Sn₄S₅ (#87)
functional: HISS
density of states within about 0.4 eV of the Fermi energy: 0.315 states/eV per atom

IrCo5 (P-62m)
functional: DFT (r2SCAN)
density of states within about 0.4 eV of the Fermi energy: 0.814 states/eV per atom
degree of spin polarisation around E_F: -63.36 %
maximum site-projected spin moment: 1.933 μ_B

Pt2Sn3 (P63/mmc)
functional: optB88-vdW
density of states within about 0.4 eV of the Fermi energy: 0.340 states/eV per atom

Ca₂AuGa (#225), substitutional Si impurity at the Ga site, substitution level 1/8
functional: DFT (PBEsol)
density of states within about 0.4 eV of the Fermi energy: 0.570 states/eV per atom